DFT results

O atom loss from gaseous RhOCl to form RhCl was studied in PBE0-D3(BJ)//ωB97X-D3(BJ) (remark: not checked against measurements), where its 0 K bond dissociation energy equals 3.72 eV.

Br atom loss from gaseous RhBr$_{4}$ to form RhBr$_{3}$ was studied in CCSD(T)//ωB97X-D3(BJ) (remark: not checked against measurements; a ground state's spin is unsure), where its 0 K bond dissociation energy equals 1.62 eV.

Within r2SCAN-D4//ωB97X-D3(BJ), Cl atom loss from gaseous SeHCl to form SeH (remark: not checked against measurements) is found to have a 0 K bond dissociation energy of 2.53 eV.

Within PBE0-D3(BJ)//ωB97X-D3(BJ), the gas-phase dissociation Rh(C5Me5)(CO)2 → Rh(CO)2 + C5Me5 (remark: not checked against measurements) is found to have a 0 K bond dissociation energy of 3.59 eV.